Computed values

dissociative ionization of gaseous CdH by electron impact to give Cd + H⁺ + 2 e⁻ by r2SCAN-D4//ωB97X-D3(BJ) (remark: not checked against measurements) → reaction threshold energy from thermochemistry at 0 K 14.52 eV
the gas-phase dissociative electron attachment e⁻ + Rh(MeCp)2 → Rh(MeCp)⁻ + MeCp by B2GP-PLYP-D3(BJ)//ωB97X-D3(BJ) (remark: not checked against measurements) → reaction threshold energy from thermochemistry at 0 K 3.60 eV
the gas-phase dissociative electron attachment e⁻ + SiHFBrI → SiHBrI⁻ + F by B2GP-PLYP-D3(BJ)//ωB97X-D3(BJ) (remark: not checked against measurements) → reaction threshold energy from thermochemistry at 0 K 3.74 eV
BCl(NH$_3$)⁺ formation from gas-phase BCl$_2$(NH$_3$) (e⁻ + BCl$_2$(NH$_3$) → BCl(NH$_3$)⁺ + Cl + 2e⁻) by B2GP-PLYP-D3(BJ)//ωB97X-D3(BJ) (remark: not checked against measurements) → reaction threshold energy from thermochemistry at 0 K 10.78 eV
B(NH$_2$)⁺ formation from gas-phase BH(NH$_2$) (e⁻ + BH(NH$_2$) → B(NH$_2$)⁺ + H + 2e⁻) by CCSD(T)//ωB97X-D3(BJ) (remark: not checked against measurements) → reaction threshold energy from thermochemistry at 0 K 11.96 eV
the gas-phase dissociative ionization e⁻ + Mg(CF3)Cl → MgCl + CF3⁺ + 2 e⁻ by ωB97M-V//ωB97X-D3(BJ) (remark: not checked against measurements) → reaction threshold energy from thermochemistry at 0 K 11.82 eV
dissociative attachment of a free electron to AsH$_2$(CF$_3$) (gas phase, products AsH(CF$_3$)⁻ and H) by PBE0-D3(BJ)//ωB97X-D3(BJ) (remark: not checked against measurements) → reaction threshold energy from thermochemistry at 0 K 1.20 eV
gas-phase ion-pair formation e⁻ + InMe2(CH2Ph) → InMe2⁺ + CH2Ph⁻ + e⁻ by B2GP-PLYP-D3(BJ)//ωB97X-D3(BJ) (remark: not checked against measurements) → reaction threshold energy from thermochemistry at 0 K 7.21 eV
gas-phase dissociative ionization e⁻ + (SiMe2OMe)2O → CH3OSi(CH3)2OSi(CH3)2OCH2⁺ (rearranged) + H + 2 e⁻, parent molecule: 1,3-dimethoxytetramethyldisiloxane by r2SCAN-D4//ωB97X-D3(BJ) (remark: not checked against measurements) → reaction threshold energy from thermochemistry at 0 K 9.72 eV
AsOF⁺ formation from gas-phase AsOF$_2$ (e⁻ + AsOF$_2$ → AsOF⁺ + F + 2e⁻) by CCSD(T)//ωB97X-D3(BJ) (remark: not checked against measurements) → reaction threshold energy from thermochemistry at 0 K 13.82 eV
InF$_2$⁺ formation from gas-phase InF$_2$Br (e⁻ + InF$_2$Br → InF$_2$⁺ + Br + 2e⁻) by B2GP-PLYP-D3(BJ)//ωB97X-D3(BJ) (remark: not checked against measurements) → reaction threshold energy from thermochemistry at 0 K 12.16 eV
ionizing collision of an electron with a free CoI$_3$ molecule producing CoI$_2$ + I⁺ + 2e by PBE0-D3(BJ)//ωB97X-D3(BJ) (remark: not checked against measurements; includes a large, rough spin-orbit shift) → reaction threshold energy from thermochemistry at 0 K 11.38 eV
gas-phase dissociative electron attachment e⁻ + In(Me-amd) → In⁻ + Me-amd, Me-amd: N,N'-dimethylacetamidinato by CCSD(T)//ωB97X-D3(BJ) (remark: not checked against measurements; an atom's spin-orbit lowering may be too small) → reaction threshold energy from thermochemistry at 0 K 3.00 eV
NiCl(NH$_3$)⁺ formation from gas-phase NiCl$_2$(NH$_3$) (e⁻ + NiCl$_2$(NH$_3$) → NiCl(NH$_3$)⁺ + Cl + 2e⁻) by B2GP-PLYP-D3(BJ)//ωB97X-D3(BJ) (remark: not checked against measurements) → reaction threshold energy from thermochemistry at 0 K 11.11 eV
process e⁻ + V(SH)$_3$ → V(SH)$_2$ + SH⁻ (dissociative attachment, gas phase) by r2SCAN-D4//ωB97X-D3(BJ) (remark: not checked against measurements) → reaction threshold energy from thermochemistry at 0 K 0.96 eV
gas-phase electron-impact dissociative ionization RuH$_2$(CO)$_2$ + e⁻ → CO⁺ + RuH$_2$(CO) + 2e⁻ by r2SCAN-D4//ωB97X-D3(BJ) (remark: not checked against measurements) → reaction threshold energy from thermochemistry at 0 K 15.75 eV
dissociative (e,2e) ionization of gas-phase Ti(SH) to SH⁺ and neutral Ti by CCSD(T)//ωB97X-D3(BJ) (remark: not checked against measurements; a ground state's spin is unsure) → reaction threshold energy from thermochemistry at 0 K 13.34 eV
gas-phase dissociative electron attachment e⁻ + B(SiMe3)Cl2 → BCl2 + SiMe3⁻ by ωB97M-V//ωB97X-D3(BJ) (remark: not checked against measurements) → reaction threshold energy from thermochemistry at 0 K 3.03 eV
the gas-phase dissociative electron attachment e⁻ + IrO2Cl2 → IrOCl2 + O⁻ by ωB97M-V//ωB97X-D3(BJ) (remark: not checked against measurements; unsure, as CCSD(T) disagrees) → reaction threshold energy from thermochemistry at 0 K 1.42 eV
gas-phase dissociative ionization e⁻ + GeH3(OSiMe3) → GeH2(OSiMe3)⁺ + H + 2 e⁻ by ωB97M-V//ωB97X-D3(BJ) (remark: not checked against measurements) → reaction threshold energy from thermochemistry at 0 K 10.48 eV
ionizing collision of an electron with a free ZrH$_2$F$_2$ molecule producing ZrH$_2$F + F⁺ + 2e by r2SCAN-D4//ωB97X-D3(BJ) (remark: not checked against measurements) → reaction threshold energy from thermochemistry at 0 K 24.43 eV
the gas-phase dissociative ionization e⁻ + NiCl2(OMe2) → NiCl2⁺ + Me2O + 2 e⁻ by B2GP-PLYP-D3(BJ)//ωB97X-D3(BJ) (remark: not checked against measurements; a ground state's spin is unsure) → reaction threshold energy from thermochemistry at 0 K 12.43 eV
the gas-phase dissociative ionization e⁻ + W(SiMe3)F5 → WF5⁺ + SiMe3 + 2 e⁻ by B2GP-PLYP-D3(BJ)//ωB97X-D3(BJ) (remark: not checked against measurements) → reaction threshold energy from thermochemistry at 0 K 11.05 eV
ionizing collision of an electron with a free SiF$_2$Cl molecule producing SiFCl + F⁺ + 2e by ωB97M-V//ωB97X-D3(BJ) (remark: not checked against measurements) → reaction threshold energy from thermochemistry at 0 K 21.82 eV